DFT results

Q: What does RPBE//rev-vdW-DF2 give for NH₃ adsorbed on Cl-precovered Mo(110) with 8.9 Cl atoms per nm² (simulation cell of 1.12 nm² in the surface plane) (remark: the same calculation in rev-vdW-DF2 missed its lab check on clean surfaces; the layer rearranges into a higher form than its reference, and a lower one may exist)?
A: The adsorption energy (negative if bound) is 0.34 eV and the change in adsorption energy from the clean surface (positive if weaker) is 1.00 eV.

Q: What does GGA-PBEsol give for the structure consisting of two bcc W(110) leads separated by 2 monolayers of bcc Mo(110) (bottom → top, ε_max = 0.4%, close-packed rows ∥) (remark: the same calculation in r2SCAN missed its lab check; an idealized interface)?
A: The work of adhesion (between the Mo and the upper W) is 6.74 J/m².